PET-OMat-S (machine-learned potential) run on TlIrS2 [P63/mmc] finished: lowest optical phonon at the zone centre (negative if imaginary) = 20.05 cm⁻¹
r2SCAN run on Sc4PdCu2Ga [R-3m], +1% biaxial strain in the (11-20) plane finished: calculated band gap = 0.00 eV
LDA run on Y4Co2InGa3 [Cm] finished: density of states within about 0.2 eV of the Fermi level = 0.886 states/eV per atom
r2SCAN run on LaAg2BiS4 [P2/m] (remark: doubtful) finished: hole mass (harmonic mean over directions) = 0.303 m_e
r2SCAN run on In2SiSTe2 [P3m1] finished: density = 5.606 g/cm³, mean distance to the nearest neighbour = 2.845 Å, lattice constant a = 4.086 Å, mean distance from the Si site to its 6 nearest neighbours = 2.854 Å
rigid-ion Morse (force field) run on Gd2Sn2O7 [Fd-3m], shear strain of +3.6% between the [110] and [001] directions finished: energy relative to the unstrained cell = 4.684 meV/atom, shear stress = 3.102 GPa
PBEsol+U run on AuScO2 [R-3m] (remark: doubtful) finished: mean electron effective mass = 0.62 electron masses
HSEsol run on Au2InBi [P4/mmm] (remark: doubtful: the k-mesh, or the interpolation on it, may be too coarse) finished: density of states within about 0.2 eV of the Fermi level = 0.416 states/eV per atom, mean Fermi velocity = 9.603 10⁵ m/s